Calculated properties

When wurtzite-derived MnGeN2 is calculated with r2SCAN shifted to the HSE06 gap, the refractive index at 589 nm (along a) is 2.46, the refractive index at 589 nm (along b) is 2.44 and the refractive index at 589 nm (along c) is 2.47.

When the strontium bismuth bromide Sr2BiBr (space group #166) is calculated with r2SCAN+rVV10 shifted to the HSE06 gap, the refractive index at 589 nm (across c) is 3.02 and the refractive index at 589 nm (along c) is 3.34.

When KCr(CO3)(PO4) (space group P21) is calculated with r2SCAN+U shifted to the HSE06 gap, the refractive index at 589 nm (at 32° from a) is 1.80, the refractive index at 589 nm (along b) is 2.09 and the refractive index at 589 nm (at 41° from c) is 2.13.

When Br1 Mo1 S1 Se3 (space group #2) is calculated with r2SCAN+rVV10 shifted to the HSE06 gap, the refractive index at 589 nm (at 12° from c) is 3.02, the refractive index at 589 nm (along a) is 3.55 and the refractive index at 589 nm (nearly perpendicular to the ac plane) is 3.84.

We ran r2SCAN+rVV10 shifted to the HSE06 gap on CsAgBeCl4 (space group P21/m) and found that its refractive index at 589 nm (along b) is 1.76, its refractive index at 589 nm (at 17° from c) is 1.77 and its refractive index at 589 nm (at 33° from a) is 1.79.

When La1 O8 Pa1 Si2 (space group #119) is calculated with r2SCAN shifted to the HSE06 gap, the refractive index at 589 nm (across c) is 1.91 and the refractive index at 589 nm (along c) is 2.00.

When the bismuth nickel ruthenium oxide Bi2NiRuO6 (space group #14) is calculated with r2SCAN+U shifted to the HSE06 gap, the refractive index at 589 nm (at 26° from a) is 3.10, the refractive index at 589 nm (at 60° from c) is 3.21 and the refractive index at 589 nm (along b) is 3.42.

When the rubidium cobalt rhodium sulfide Rb3CoRh2S6 (space group #12) is calculated with r2SCAN shifted to the HSE06 gap, the refractive index at 589 nm (perpendicular to the ab plane) is 2.66, the refractive index at 589 nm (along b) is 3.45 and the refractive index at 589 nm (along a) is 3.45.

When Cd2As3I (space group C2/c) is calculated with r2SCAN+rVV10 shifted to the HSE06 gap, the refractive index at 589 nm (along b) is 3.67, the refractive index at 589 nm (perpendicular to the bc plane) is 3.80 and the refractive index at 589 nm (along c) is 4.15.

When the sodium thallium chromium oxide NaTl3Cr2O8 (space group #164) is calculated with r2SCAN shifted to the HSE06 gap, the refractive index at 589 nm (across c) is 2.32 and the refractive index at 589 nm (along c) is 2.30.

When the sodium yttrium zirconium selenide Na2Y2ZrSe6 (space group #12) is calculated with r2SCAN+rVV10 shifted to the HSE06 gap, the refractive index at 589 nm (perpendicular to the ab plane) is 2.56, the refractive index at 589 nm (along a) is 2.88 and the refractive index at 589 nm (along b) is 2.91.

We ran r2SCAN+U+rVV10 shifted to the HSE06 gap on the nickel oxide NiO2 (space group #194) and found that its refractive index at 589 nm (across c) is 3.42 and its refractive index at 589 nm (along c) is 2.55.

When NaGaH3BP2O10 (space group C2/c) is calculated with r2SCAN shifted to the HSE06 gap, the refractive index at 589 nm (at 49° from c) is 1.59, the refractive index at 589 nm (along b) is 1.61 and the refractive index at 589 nm (at 22° from a) is 1.64.

When Cs2CrVS4 (space group Fddd) is calculated with r2SCAN+rVV10 shifted to the HSE06 gap, the refractive index at 589 nm (along a) is 3.59, the refractive index at 589 nm (along b) is 2.11 and the refractive index at 589 nm (along c) is 2.08.

We ran r2SCAN+U+rVV10 shifted to the HSE06 gap on BaMnSn2Br8 (space group P-1) and found that its refractive index at 589 nm (at 55° from c) is 2.20, its refractive index at 589 nm (at 30° from b) is 2.26 and its refractive index at 589 nm (at 35° from c) is 2.30.

We ran r2SCAN+rVV10 shifted to the HSE06 gap on Cl1 La1 Se1 (space group #62) and found that its refractive index at 589 nm (along a) is 2.69, its refractive index at 589 nm (along b) is 2.70 and its refractive index at 589 nm (along c) is 2.58.